First-principles data

[r2SCAN] CrFe4Rh (F-43m), +2.25% biaxial strain parallel to (001) (remark: doubtful): atomic volume = 13.3 Å3/atom